Computed values

## Si$_5$C (space group #187), tin-on-silicon substitution (site 3 of 5), 1/30 substitution
SCAN results
density of states within about 0.4 eV of the Fermi level: 0.129 states/eV per atom

## LiRuZn$_2$ (space group #225)
DFT (r2SCAN) results
density of states within about 0.4 eV of the Fermi level: 0.469 states/eV per atom

## ordered CdS$_{0.5}$Se$_{0.5}$ (space group #123), arsenic-on-sulfur substitution, doped with 25% arsenic
DFT (PBEsol) results
remark: doubtful
density of states within about 0.4 eV of the Fermi level: 0.306 states/eV per atom

## L12 FePd$_3$, manganese-on-iron substitution, doped with 25% manganese
DFT (r2SCAN) results
density of states within about 0.4 eV of the Fermi level: 0.646 states/eV per atom
spin polarisation near the Fermi level: -38.96 %
net spin moment of the cell: 18.31 μB
largest spin moment on one atom: 4.119 μB

## TaMoN (space group #129), oxygen-on-nitrogen substitution, 1/8 substitution
DFT (LDA) results
density of states within about 0.4 eV of the Fermi level: 0.285 states/eV per atom

## fcc Ru, substitutional gold impurity, 1/27 substitution
DFT (r2SCAN) results
density of states within about 0.4 eV of the Fermi level: 0.977 states/eV per atom

## GdCo$_3$Ni$_2$ (space group #191)
DFT (r2SCAN) results
density of states within about 0.4 eV of the Fermi level: 1.008 states/eV per atom
spin polarisation near the Fermi level: -70.14 %
largest spin moment on one atom: 6.641 μB

## TaWSe$_2$Te$_2$ (space group #156), iodine-on-tellurium substitution (next to 3 W), doped with 12.5% iodine
revTPSS results
density of states within about 0.4 eV of the Fermi level: 0.463 states/eV per atom

## ZrNbCN (space group #160)
DFT (PBE) results
density of states within about 0.4 eV of the Fermi level: 0.328 states/eV per atom

## La$_5$Sb$_3$ (space group #193)
DFT (PBEsol) results
density of states within about 0.4 eV of the Fermi level: 0.932 states/eV per atom

## thiospinel FeIn$_2$S$_4$
DFT (PBE) results
density of states within about 0.4 eV of the Fermi level: 0.373 states/eV per atom
spin polarisation near the Fermi level: -96.86 %
largest spin moment on one atom: 3.258 μB

## In (space group I4/mmm)
DFT (PBE) results
density of states within about 0.4 eV of the Fermi level: 0.451 states/eV per atom